Task: estimate the r2SCAN result for Ga₃Er (Pm3̄m).
Answer: mean linear thermal expansion at 300 K in the full quasi-harmonic approximation by r2SCAN 20.4 10⁻⁶/K, share of the positive part of the expansion at 300 K that modes with a negative Grüneisen parameter cancel, by r2SCAN 0.0 % and adiabatic warming under pressure at 300 K by r2SCAN 7.4 K/GPa

Task: estimate the r2SCAN result for RbTaMoO6 (P41).
Answer: mean linear thermal expansion at 300 K in the full quasi-harmonic approximation by r2SCAN 3.4 10⁻⁶/K, share of the positive part of the expansion at 300 K that modes with a negative Grüneisen parameter cancel, by r2SCAN 51 %, lowest thermal expansion in any direction at 300 K by r2SCAN -10.7 10⁻⁶/K, highest thermal expansion in any direction at 300 K by r2SCAN 10.0 10⁻⁶/K and thermal expansion along the least expanding axis at 300 K by r2SCAN -10.7 10⁻⁶/K

Task: estimate the r2SCAN result for Nb₂Zr₃Ge₃B (P6₃/mcm).
Answer: mean linear thermal expansion at 300 K in the full quasi-harmonic approximation by r2SCAN 7.3 10⁻⁶/K and share of the other modes' expansion at 300 K that stiffening modes cancel, by r2SCAN 0.0 %

Task: estimate the r2SCAN result for MoCoB4 (P-6m2).
Answer: mean linear thermal expansion at 300 K in the full quasi-harmonic approximation by r2SCAN 5.2 10⁻⁶/K and share of the positive part of the expansion at 300 K that modes with a negative Grüneisen parameter cancel, by r2SCAN 0.0 %

Task: estimate the r2SCAN result for FeTbC₂ (Amm2).
Answer: mean linear thermal expansion at 300 K in the full quasi-harmonic approximation by r2SCAN 7.0 10⁻⁶/K and share of the positive part of the expansion at 300 K that modes with a negative Grüneisen parameter cancel, by r2SCAN 0.0 %

Task: estimate the r2SCAN result for Be₂Mo₆C₇ (R3̄m).
Answer: mean linear thermal expansion at 300 K in the full quasi-harmonic approximation by r2SCAN 4.4 10⁻⁶/K and share of the other modes' expansion at 300 K that stiffening modes cancel, by r2SCAN 0.0 %

Q: What does r2SCAN give for SrAg4Cd2 (I4/mmm)?
A: The mean linear thermal expansion at 300 K in the full quasi-harmonic approximation by r2SCAN is 27.9 10⁻⁶/K and the share of the other modes' expansion at 300 K that stiffening modes cancel, by r2SCAN is 0.0 %.

Task: estimate the r2SCAN, fully quasi-harmonic result for LiNa₂Br₃ (P3̄m1).
Answer: mean linear thermal expansion at 300 K in the full quasi-harmonic approximation by r2SCAN 72.6 10⁻⁶/K

Task: estimate the r2SCAN result for NiNbB₂ (Pnma).
Answer: mean linear thermal expansion at 300 K in the full quasi-harmonic approximation by r2SCAN 6.7 10⁻⁶/K and share of the other modes' expansion at 300 K that stiffening modes cancel, by r2SCAN 0.0 %

Task: estimate the r2SCAN result for La2MgNi2 (P4/mbm).
Answer: mean linear thermal expansion at 300 K in the full quasi-harmonic approximation by r2SCAN 17.6 10⁻⁶/K and share of the positive part of the expansion at 300 K that modes with a negative Grüneisen parameter cancel, by r2SCAN 0.0 %

Q: What does r2SCAN, fully quasi-harmonic give for LiZnSb (F-43m)?
A: The mean linear thermal expansion at 300 K in the full quasi-harmonic approximation by r2SCAN is 19.6 10⁻⁶/K.

Q: What does r2SCAN give for MgKBO₃ (P2₁3)?
A: The mean linear thermal expansion at 300 K in the full quasi-harmonic approximation by r2SCAN is 18.7 10⁻⁶/K and the share of the positive part of the expansion at 300 K that modes with a negative Grüneisen parameter cancel, by r2SCAN is 0.0 %.

Q: What does r2SCAN give for Zn₁₅Cd₂Tm₂ (R3̄m)?
A: The mean linear thermal expansion at 300 K in the full quasi-harmonic approximation by r2SCAN is 21.4 10⁻⁶/K, the share of the positive part of the expansion at 300 K that modes with a negative Grüneisen parameter cancel, by r2SCAN is 0.0 % and the product of Young's modulus and the square of r2SCAN's mean linear expansion at 300 K is 49.2 J/(m³ K²).

Task: estimate the r2SCAN result for zinc-blende beryllium selenide (F4̄3m).
Answer: mean linear thermal expansion at 300 K in the full quasi-harmonic approximation by r2SCAN 7.9 10⁻⁶/K and share of the other modes' expansion at 300 K that stiffening modes cancel, by r2SCAN 0.0 %

Q: What does r2SCAN, fully quasi-harmonic give for LaB₂C₂ (I4/mcm)?
A: The mean linear thermal expansion at 300 K in the full quasi-harmonic approximation by r2SCAN is 5.0 10⁻⁶/K.

Q: What does r2SCAN give for LaRhSi3 (I4mm)?
A: The mean linear thermal expansion at 300 K in the full quasi-harmonic approximation by r2SCAN is 10.1 10⁻⁶/K and the share of the other modes' expansion at 300 K that stiffening modes cancel, by r2SCAN is 0.0 %.

Q: What does r2SCAN give for Co₅Mg₂SiB₂ (P4/mbm)?
A: The mean linear thermal expansion at 300 K in the full quasi-harmonic approximation by r2SCAN is 9.0 10⁻⁶/K and the share of the other modes' expansion at 300 K that stiffening modes cancel, by r2SCAN is 0.0 %.

Task: estimate the r2SCAN result for BeCu₂SiS₄ (I4̄2m).
Answer: mean linear thermal expansion at 300 K in the full quasi-harmonic approximation by r2SCAN 9.2 10⁻⁶/K and share of the positive part of the expansion at 300 K that modes with a negative Grüneisen parameter cancel, by r2SCAN 1 %

Task: estimate the r2SCAN, fully quasi-harmonic result for LaRbO₂ (R3̄m).
Answer: mean linear thermal expansion at 300 K in the full quasi-harmonic approximation by r2SCAN 14.8 10⁻⁶/K

Q: What does r2SCAN give for BeSr₂Si₂O₇ (P4̄2₁m)?
A: The mean linear thermal expansion at 300 K in the full quasi-harmonic approximation by r2SCAN is 7.5 10⁻⁶/K and the share of the positive part of the expansion at 300 K that modes with a negative Grüneisen parameter cancel, by r2SCAN is 0.0 %.

Task: estimate the r2SCAN result for Ca2Ir3Al9 (Cmcm).
Answer: mean linear thermal expansion at 300 K in the full quasi-harmonic approximation by r2SCAN 9.6 10⁻⁶/K and share of the positive part of the expansion at 300 K that modes with a negative Grüneisen parameter cancel, by r2SCAN 0.0 %

Task: estimate the r2SCAN result for PaThC₂ (R3̄m).
Answer: mean linear thermal expansion at 300 K in the full quasi-harmonic approximation by r2SCAN 6.3 10⁻⁶/K and share of the other modes' expansion at 300 K that stiffening modes cancel, by r2SCAN 0.0 %

Q: What does r2SCAN give for Sn₃Li (F4̄3m)?
A: The mean linear thermal expansion at 300 K in the full quasi-harmonic approximation by r2SCAN is 13.3 10⁻⁶/K, the share of the positive part of the expansion at 300 K that modes with a negative Grüneisen parameter cancel, by r2SCAN is 6 % and the thermal pressure coefficient with every mode excited by r2SCAN is 1.42 MPa/K.

Task: estimate the r2SCAN result for L12 LaSn3 (Pm-3m).
Answer: mean linear thermal expansion at 300 K in the full quasi-harmonic approximation by r2SCAN 23.5 10⁻⁶/K, share of the positive part of the expansion at 300 K that modes with a negative Grüneisen parameter cancel, by r2SCAN 0.0 % and thermal pressure coefficient with every mode excited by r2SCAN 3.46 MPa/K
When it is measured, the linear thermal expansion coefficient is 18.8 10⁻⁶/K (293 K).

Q: What does r2SCAN give for Co₄Fe₅Si₃ (P3m1)?
A: The mean linear thermal expansion at 300 K in the full quasi-harmonic approximation by r2SCAN is 9.7 10⁻⁶/K and the share of the positive part of the expansion at 300 K that modes with a negative Grüneisen parameter cancel, by r2SCAN is 0.0 %.

Task: estimate the r2SCAN, fully quasi-harmonic result for Ti₂BC (P3̄m1).
Answer: mean linear thermal expansion at 300 K in the full quasi-harmonic approximation by r2SCAN 5.0 10⁻⁶/K

Q: What does r2SCAN give for Al₈Os₃MoPa₂ (Cmcm)?
A: The mean linear thermal expansion at 300 K in the full quasi-harmonic approximation by r2SCAN is 7.5 10⁻⁶/K and the share of the positive part of the expansion at 300 K that modes with a negative Grüneisen parameter cancel, by r2SCAN is 0.0 %.

Q: What does r2SCAN give for PrNi5 (P6/mmm)?
A: The mean linear thermal expansion at 300 K in the full quasi-harmonic approximation by r2SCAN is 11.7 10⁻⁶/K and the share of the positive part of the expansion at 300 K that modes with a negative Grüneisen parameter cancel, by r2SCAN is 0.0 %.

Task: estimate the r2SCAN, fully quasi-harmonic result for BiAuNa₂ (Cmcm).
Answer: mean linear thermal expansion at 300 K in the full quasi-harmonic approximation by r2SCAN 43.5 10⁻⁶/K

Q: What does r2SCAN give for SnAg₇ (Fm3̄m)?
A: The mean linear thermal expansion at 300 K in the full quasi-harmonic approximation by r2SCAN is 27.3 10⁻⁶/K, the share of the positive part of the expansion at 300 K that modes with a negative Grüneisen parameter cancel, by r2SCAN is 0.0 % and the product of Young's modulus and the square of r2SCAN's mean linear expansion at 300 K is 36.8 J/(m³ K²).

Task: estimate the r2SCAN+rVV10, fully quasi-harmonic result for LaK₂ClF₄ (P4/mmm).
Answer: mean linear thermal expansion at 300 K in the full quasi-harmonic approximation by r2SCAN 30.4 10⁻⁶/K

Q: What does r2SCAN, fully quasi-harmonic give for ThS2 (Fm-3m)?
A: The mean linear thermal expansion at 300 K in the full quasi-harmonic approximation by r2SCAN is 10.0 10⁻⁶/K.